{"compound": "AsNi2Sb", "space_group": "P-6m2", "system": "P = 8 GPa", "method": "optB88-vdW", "density of states within about 0.2 eV of the Fermi energy [states/eV per atom]": 0.528, "mean Fermi velocity ⟨vF⟩ [10⁵ m/s]": 5.812}
{"compound": "β-BFe", "space_group": "Pnma", "method": "vdW-DF-cx", "density of states within about 0.2 eV of the Fermi energy [states/eV per atom]": 0.809}
{"compound": "HfSi4Ti2Zr", "space_group": "Pm", "method": "DFT-PBEsol", "density of states within about 0.2 eV of the Fermi energy [states/eV per atom]": 0.288}
{"compound": "Hf3Zr2C2N3", "space_group": "R3m", "system": "+1.6% biaxial strain in the (0001) plane", "method": "PW91", "density of states within about 0.2 eV of the Fermi energy [states/eV per atom]": 0.244, "strain energy per atom [meV atom⁻¹]": 9.871, "mean in-plane normal stress in the tension-positive convention [GPa]": 7.804}